First-principles data

When Sc₂Hg₃Sb₄ [P-43m] (+3.6% axial strain in the [110] direction) is calculated with DFT-PBEsol, the cell volume per atom is 31.2 A^3/atom.
When UPdAs₂ [P4/nmm] is calculated with LDA (VWN), the theoretical E_gap is 0.00 eV.
When Ba₂FePbS₆ [P4/mmm] is calculated with BLYP, the cell volume per atom is 28.0 A^3/atom.
When VPt₄Si₅ [P3m1] is calculated with DFT (r2SCAN), the DOS within ~0.2 eV of EF is 0.335 states/eV per atom.
We ran DFT-PBEsol on InGaPAs [Pmn2₁] (remark: without LO-TO splitting) and found that its highest phonon wavenumber at q = 0 (without LO–TO splitting) is 349 cm⁻¹.
When Mg2Y3 [P4/mmm] (at 4.5 GPa) is calculated with DFT-PBEsol, the DOS within ~0.2 eV of EF is 1.174 states/eV per atom.
When Cs₂InCl₅ [P4/mmm] (+0.5% axial strain in the [100] direction) is calculated with DFT (r2SCAN), the theoretical E_gap is 3.50 eV.
We ran hybrid DFT (HSE06) on Ta₂Nb₇ [C2/m] (P = 8 GPa) and found that its cell volume per atom is 17.2 A^3/atom.